PBEsol predicts that V_Cs⁰ in vacancy-ordered double perovskite Cs₂TeBr₆ in Fm3̄m, No. 225 (pure-element reservoirs, 36-atom supercell) (remark: doubtful: the cell's symmetry or starting geometry may have kept it from a lower structure) has an E_f of 4.65 eV. PET-OMat-S (machine-learned potential) predicts that Pd₈AuZn₂ in C2/m, No. 12 has an atomic volume of 15.3 Å³/atom.